Calculated properties

| formula | space group | case | functional | remark | result |
|---|---|---|---|---|---|
| hydroxylated α-cristobalite SiO₂(101) (single silanols, 4.9 OH/nm²) | - | C atom (in C6H16MoN3; bonded to N and 3 C) of the adsorbed product of the step O-Mo(NtBu)2(NMe2)* → O-Mo(NtBu)(NMe2)(NH)* + Me2C=CH2 (earlier: Mo(NtBu)2(NMe2)2 binds at O-H and loses NMe2 as HNMe2), coverage 0.61 per nm² | HSE06 ΔSCF on r2SCAN+rVV10 geometries | not checked against measurements; the product may have lower forms | core-level C 1s binding-energy shift (relative to C bonded to N and 3 C in gaseous Mo(NtBu)2(NMe2)2) 0.64 eV |
| diamond (C) | - | O_C, charge -2, atom: C with 3 C at 1.45 to 1.46 Å, 2.1 Å from the defect | r2SCAN ΔSCF | such values missed their lab check | C 1s core-electron binding energy shift (ΔCEBE) relative to the pristine lattice -5.69 eV; initial-state term of ΔEB(C 1s) (defective minus perfect crystal) -5.28 eV; final-state relaxation contribution to the C 1s BE shift from the perfect-lattice value -0.41 eV |
| hydroxylated monoclinic HfO2(-111), with 2.3 terminal OH and 2.3 bridging OH per nm² | - | C atom (bonded to 3 H and N; one of 8 alike) of intact adsorbed Hf(NMe2)4, coverage 0.76 per nm² | PBEsol ΔSCF on r2SCAN+rVV10 geometries | not checked against measurements; at best metastable, as a reacted form is lower | C 1s XPS chemical shift vs. C bonded to 3 H and one N in gaseous tetrakis(dimethylamido)hafnium -0.63 eV |
| Ru(0001) with one hcp-bound O atom per four top-layer Ru atoms (2×2 periodicity) | - | C atom (in C2H5Zn; bonded to 3 H and C) of the adsorbed product of the step ZnEt2 → ZnEt* + Et*, coverage 0.99 per nm² | RPBE ΔSCF on r2SCAN+rVV10 geometries | not checked against measurements; the product may have lower forms; the hole is probably overscreened in this small cell | shift in carbon 1s binding energy from that of C bonded to 3 H and C in diethylzinc (DEZ) vapor, once the pre-adsorption surface work function is added -0.94 eV |
| α-Al2O3 | R-3c | C on O's site next to C on O's site, charge +2, atom: C with 1 C at 1.25 Å and 2 Al at 2.06 to 2.19 Å, part of the defect | r2SCAN ΔSCF | such values missed their lab check; less sure, as charge may have moved towards the hole | C 1s core-level binding energy shift relative to substitutional C on the Al site in charge state +1 -5.66 eV; final-state contribution to the C 1s core-level shift relative to C on the Al site in charge state +1 -0.69 eV |
| bare (110)-oriented molybdenum surface | - | C atom (bonded to 2 H and 2 C) of intact adsorbed Si(nPr)Cl3, coverage 0.89 per nm² | r2SCAN ΔSCF on r2SCAN+rVV10 geometries | not checked against measurements; at best metastable, as a reacted form is lower | core-level C 1s binding-energy shift (relative to C bonded to 2 H and 2 C in gaseous Si(nPr)Cl3, after adding the adsorbate-free surface's work function) -1.01 eV; initial-state part of the C 1s shift (relative to C bonded to 2 H and 2 C in gaseous Si(nPr)Cl3, after adding the adsorbate-free surface's work function) 0.84 eV; final-state (screening) part of the C 1s shift (relative to C bonded to 2 H and 2 C in gaseous Si(nPr)Cl3, after adding the adsorbate-free surface's work function) -1.85 eV |
| bare β-Si₃N₄ (0001) surface | - | C atom (bonded to 3 H and C; C-C 1.48 Å) of intact adsorbed acetylacetone (enol), coverage 0.67 per nm² | PBEsol ΔSCF on r2SCAN+rVV10 geometries | not checked against measurements; the surface is metastable, as it has a lower form; at best metastable, as a reacted form is lower | ΔBE(C 1s) vs. C bonded to 3 H and C in Hacac(g) (heavy neighbor at 1.50 Å) 0.64 eV |
| bare (100)-oriented silicon surface with asymmetric dimers in a primitive (2×2) pattern | - | C atom (in CH3Cl2Si; bonded to 3 H and Si) of reacted SiMeCl3 (split into CH3Cl2Si (on Si) and Cl (on Si)), coverage 0.85 per nm² | r2SCAN ΔSCF on r2SCAN+rVV10 geometries | not checked against measurements; other products may be lower | core-level C 1s binding-energy shift (relative to C bonded to 3 H and Si in gaseous SiMeCl3) -1.47 eV; initial-state part of the C 1s shift (relative to C bonded to 3 H and Si in gaseous SiMeCl3) 0.07 eV; final-state (screening) part of the C 1s shift (relative to C bonded to 3 H and Si in gaseous SiMeCl3) -1.54 eV |
| bare (111)-oriented iridium surface | - | C atom (in C9H15Pt; bonded to 3 C and Pt) of the adsorbed product of the step Pt(MeCp)Me3 → C9H15Pt* + H* (Pt(MeCp)Me3 dissociates at a C-H bond of the ring's methyl), coverage 0.98 per nm² | RPBE ΔSCF on r2SCAN+rVV10 geometries | not checked against measurements; the product may have lower forms | core-level C 1s binding-energy shift (relative to C bonded to 3 C and Pt in gaseous Pt(MeCp)Me3, after adding the adsorbate-free surface's work function) -0.08 eV |